Calculated properties

Q: What does r²SCAN on r²SCAN+rVV10 geometries give for a surface Cl atom (bonded to Si, and to Al of the adsorbate; level with the adsorbate-free surface's top heavy atom) beside reacted AlMe2Cl (split into CH3AlCl2 (with Cl from the slab, on Cl) and CH3 (on Si)) on chlorine-terminated (101) surface of α-cristobalite SiO2 with 4.9 Cl atoms/nm² (coverage 0.61 per nm²) (remark: other products may be lower)?
A: The Q_Bader of Cl (ground state) is -0.78 e and the final-state partial charge on Cl from Bader analysis, including the charge of the core hole is -0.03 e.

Task: estimate the r²SCAN ΔSCF result for a complex of a hydrogen interstitial defect and lanthanum incorporated on the hafnium sublattice (H_i–La_Hf) in m-hafnium oxide (charge 0, atom: O with 1 H at 0.98 Å, 2 Hf at 2.18 to 2.20 Å, 1 La at 2.50 Å and 1 O at 2.57 Å, 1.0 Å from the defect) (remark: such values missed their lab check).
Answer: O 1s XPS chemical shift vs. the equivalent site in the defect-free crystal 1.98 eV, O 1s core-level shift with respect to the site-averaged pristine bulk value 1.73 eV, initial-state contribution to the O 1s core-level shift relative to the same site in the perfect crystal 1.30 eV and final-state contribution to the O 1s core-level shift relative to the same site in the perfect crystal 0.68 eV

Q: What does binary-encounter-Bethe (BEB) theory on G0W0 levels//ωB97X-D3(BJ) give for gaseous HfF4(thf) (name: tetrafluoro(tetrahydrofuran)hafnium) (remark: not checked against measurements)?
A: The total ionization cross section at an incident electron energy of 12 eV is 0.0216 Å², the total ionization cross section at an incident electron energy of 15 eV is 0.684 Å², the total ionization cross section at an incident electron energy of 20 eV is 4.33 Å², the total ionization cross section at an incident electron energy of 30 eV is 10.7 Å², the total ionization cross section at an incident electron energy of 50 eV is 17.0 Å² and the total ionization cross section at an incident electron energy of 70 eV is 19.2 Å².

Task: estimate the BEEF-vdW on rev-vdW-DF2 geometries result for an ordered monolayer of the thiol C4H10S (R-SH → RS* + ½ H2, R = butyl) on pristine Ti(0001) (5.39 molecules per nm², 2 per cell) (remark: this kind of calculation missed its lab check; r2SCAN+rVV10's magnetism here may be an artefact; such changes were mostly too negative; without spin, though the layer may be magnetic).
Answer: work function shift relative to the uncoated surface -1.99 eV

Task: estimate the DFT-PBEsol result for the band of the bend of SiH bonded to three Si (10 modes per cell) at the reacting site before the step Si-H* + Hf(MeCp)2Me(OMe) → Si-Hf(MeCp)2(OMe)* + CH4 on Si(100)-(2×1), with one H on each dimer atom (1.2 nm² cell) (remark: not checked against measurements; rough, from few k-points).
Answer: infrared band strength per cell, summed over the two in-plane axes 2900 km/mol

Q: What does harmonic transition-state theory on rev-vdW-DF2 give for the reaction Ru(cymene)(tmm)* → Ru(CH2C(CH)CH2)(cymene)* + H* on Ru(0001) precovered with 5.0 O per nm² (1.59 nm² cell, cymene: p-cymene, tmm: trimethylenemethane) (remark: this method missed its lab check on clean surfaces' barriers; the barrier may be too low, as DFT didn't follow the whole path; any barrier to entering the layer is left out; may be too fast, as any rise to the separated fragments isn't counted)?
A: The base-10 logarithm of the reaction probability per incident gas molecule at 300 °C, if not blocked by the layer is 0.0.

Task: estimate the transition-state theory on r²SCAN+rVV10 result for one Kr atom in glassy Ga2O3 (at one cell's bottleneck, in a ring of 5 Ga and 5 O atoms, centred 1.58 Å from the nearest atom of the undisturbed glass, closest contact Kr to Ga 2.58 Å) (remark: not checked against measurements; a learned potential made the glass; bonds of the glass change; a lower path may be missing; uncertain by an order of magnitude or more; a real film may be far more permeable).
Answer: log_10 of the 25 °C dilute-gas permeability through that cell, expressed in mol s⁻¹ m⁻¹ Pa⁻¹ -90.9, log_10 of the 200 °C dilute-gas permeability through that cell, expressed in mol s⁻¹ m⁻¹ Pa⁻¹ -62.7 and log_10 of the 400 °C dilute-gas permeability through that cell, expressed in mol s⁻¹ m⁻¹ Pa⁻¹ -48.4

Q: What does ωB97M-V/SMD//B3LYP-D4 give for the wet-etch reaction in which liquid water breaks the Si-Si bond of silicon modeled as a Si(SiH3)F2-SiH3 cluster (4 further explicit waters, in pure water, associative path) (remark: this method missed its lab check)?
A: The ΔE_el(separated reactants → reactant complex) is -33.1 kJ mol⁻¹, the relative electronic energy of TS1 (Si–O formation and H transfer, separated reactants set to zero) is -9.4 kJ mol⁻¹, the E_elec rel. to isolated reactants (INT, adduct) is -38.6 kJ mol⁻¹, the TS2 electronic energy relative to the reactant asymptote, Si-Si cleavage with H transfer is 18.2 kJ mol⁻¹ and the electronic energy of the exit-channel complex relative to the separated-reactant asymptote is -145.7 kJ mol⁻¹.